Simulation summary

* monoclinic ZrO2, yttrium on the zirconium site neighboring fluorine on the oxygen site, charge +1, spin 1/2, on the O site with 3 Zr at a mean 2.09 Å, about C1 symmetry, nucleus: Zr with 7 O at 2.07 to 2.19 Å, 2.16 Å from the atom with the most spin: HSE06 (remark: the isotropic part is numerically unsure by about 3 MHz; the isotropic part lacks core polarization) isotropic ⁹¹Zr HFCC 11.1 MHz